Task: estimate the r2SCAN result for Ba2Ag2ZnO2Se2 (space group Cmce).
Answer: bulk over shear modulus 1.81, longitudinal sound speed 3.83 km/s, transverse sound speed 2.16 km/s, mean sound speed 2.40 km/s, Debye temperature 261 K and minimum lattice thermal conductivity 0.60 W/(m K)

Q: What does r2SCAN give for Sr4HfZr3O12 (space group P-1, triclinic)?
A: The mean Bader basin volume (Sr) is 16.4 Å³, the mean Bader basin volume (Hf) is 9.8 Å³, the mean Bader basin volume (Zr) is 9.9 Å³ and the mean Bader basin volume (O) is 14.3 Å³.

Q: What does r2SCAN give for GdCu2O4 (space group I4_1/a, tetragonal)?
A: The volume is 11 Å³/atom.

Q: What does r2SCAN+rVV10 shifted to the HSE06 gap give for C15H10Br4N2 (space group P-1, triclinic)?
A: The refractive index at long wavelengths is 1.87, the electronic permittivity is 3.51, the refractive index at 589 nm is 1.94, the birefringence at long wavelengths is 0.204, the birefringence at 589 nm is 0.231 and the Abbe number is 17.

Q: What does r2SCAN give for MgPd6Zn (space group P4/mmm, tetragonal)?
A: The interband ε2 (0.5 eV) is 96, the interband ε2 (0.75 eV) is 54, the interband ε2 (1 eV) is 25, the interband ε2 (1.25 eV) is 18, the interband ε2 (1.5 eV) is 17 and the interband ε2 (2 eV) is 17.

Q: What does r2SCAN give for Fe5CoGa2 (space group Pbam, orthorhombic)?
A: The log moment slope with log volume is 0.73 and the hydrostatic bulk modulus is 160 GPa.

Task: estimate the r2SCAN result for CrFe2Pd6 (space group Fmmm, orthorhombic).
Answer: magnetic moment 0.5 μB/atom

Task: estimate the r2SCAN result for La2Pd2Si (space group Immm, orthorhombic).
Answer: unscreened plasma energy of free electrons 2.70 eV, least unscreened plasma energy over polarisations 2.35 eV, lowest plasmon 12.29 eV, sunlight absorbed by an opaque piece 48 %, daylight through a 10 nm film 24 % and width of hyperbolic range 0.00 eV

Q: What does r2SCAN shifted to the HSE06 gap give for Rb2In2(Te4O10)(TeO3)2 (space group P-1)?
A: The refractive index at 589 nm (at 35° from b) is 1.87, the refractive index at 589 nm (at 31° from a) is 1.98 and the refractive index at 589 nm (at 34° from c) is 2.02.

Task: estimate the r2SCAN result for CsRb2PuF6 (space group P2_1/c, monoclinic).
Answer: formation energy -3.4 eV/atom

Task: estimate the r2SCAN result for Ba8AuGa2 (space group C2/m, monoclinic).
Answer: nearest neighbours (Ba–Ga) 3.36 Å and nearest neighbours (Ba–Au) 3.46 Å

Task: estimate the r2SCAN result for NbW14Mo (space group Cmmm, orthorhombic).
Answer: electrons per atom (filled shells, Nb 4d) 4.3, band centre from the Fermi level (filled shells, Nb 4d) -2.81 eV, electrons per atom (filled shells, W 5d) 4.9, band centre from the Fermi level (filled shells, W 5d) -3.11 eV, electrons per atom (filled shells, Mo 4d) 5.2 and band centre from the Fermi level (filled shells, Mo 4d) -3.00 eV

Q: What does r2SCAN give for La2Ir3Si5 (space group Ibam, orthorhombic)?
A: The electrons per atom (filled shells, La 5d) is 2.4, the band centre from the Fermi level (filled shells, La 5d) is -3.09 eV, the electrons per atom (filled shells, La 4f) is 0.2, the band centre from the Fermi level (filled shells, La 4f) is -2.22 eV, the electrons per atom (filled shells, Ir 5d) is 8.0 and the band centre from the Fermi level (filled shells, Ir 5d) is -3.39 eV.

Q: What does r2SCAN give for Sc2HfP (space group Cmcm)?
A: The unscreened plasma energy of free electrons is 2.72 eV, the least unscreened plasma energy over polarisations is 1.14 eV, the lowest plasmon is 17.10 eV, the sunlight absorbed by an opaque piece is 50 %, the daylight through a 10 nm film is 26 % and the width of hyperbolic range is 0.00 eV.

Q: What does r2SCAN+rVV10 shifted to the HSE06 gap give for SmYS2Cl2 (space group Pmm2, orthorhombic)?
A: The refractive index at long wavelengths is 2.10, the electronic permittivity is 4.39, the refractive index at 589 nm is 2.18, the birefringence at long wavelengths is 0.175, the birefringence at 589 nm is 0.221 and the Abbe number is 18.

Q: What does r2SCAN give for CaMg3Ga2 (space group Immm, orthorhombic)?
A: The states at the Fermi level is 0.29 per eV per atom.